crystal & space group & theory & G [GPa] & Young modulus [GPa] \\
\hline
LiSrOF & Pnma & r²SCAN & 46 & 115 \\
triclinic Al$_{13}$MgNaTe$_{20}$ & P1, no. 1 & r²SCAN+rVV10 & 16 & 38 \\
Hf$_{5}$Ge$_{2}$B$_{8}$ & P$\bar{6}$m2 & GGA-PBEsol & 163 & 387 \\
manganese oxide Mn$_{5}$O$_{8}$ & R$\bar{3}$m & r²SCAN+U & 63 & 167 \\